optB88-vdW//rev-vdW-DF2 gives the reaction Ir(C2H4)2(acac)* → Ir(CH3C(O)CC(CH3)O)(C2H4)2* + H* on Ir(211) precovered with 6.6 CH3 per nm² (1.82 nm² cell, acac: acetylacetonate) (remark: the same calculation in rev-vdW-DF2 missed its lab check on clean surfaces' barriers; the barrier may be far too high, as the path may not begin at the reactant's lowest pose; DFT didn't follow the whole path) an energy barrier for the surface reaction from the adsorbed initial state of 1.75 eV and an apparent activation barrier, referenced to the gas-phase reactant of 0.74 eV.
optB88-vdW//rev-vdW-DF2 predicts that the reaction Rh(EtCp)(cod)* → Rh(cod)* + (EtCp)* on Rh(111) precovered with 1.3 (EtCp) per nm² (1.57 nm² cell, cod: 1,5-cyclooctadiene) (remark: the same calculation in rev-vdW-DF2 missed its lab check on clean surfaces' barriers; the path may rise further; only an estimate, as no saddle converged) has an energy barrier for the surface reaction from the adsorbed initial state of 0.99 eV.
RPBE//rev-vdW-DF2 predicts that *MoO$_{2}$Cl$_{2}$ → *MoO$_{2}$Cl + *Cl on Mo(321) predosed with boron to 16.2 atoms nm⁻² (1.11 nm² cell) (remark: it may split as it lands; the barrier may be far too high, as the path may not begin at the reactant's lowest pose; the search may have missed a lower arrangement of the layer) has an energy barrier for the surface reaction from the adsorbed initial state of 0.73 eV.
rev-vdW-DF2 gives CH$_{3}$CH$_{2}$I* dissociation to CH$_{2}$CH$_{2}$I* + H* on C$_{2}$H$_{5}$/Ru(0001) with 4.9 C$_{2}$H$_{5}$ species/nm² (1.02 nm² cell) (remark: this method missed its lab check on clean surfaces' barriers; the layer has a lower arrangement that the search missed; the barrier may be too high, as the path starts above the reactants' lowest state; the search may have missed a lower arrangement of the layer) an energy barrier for the surface reaction from the adsorbed initial state of 1.11 eV.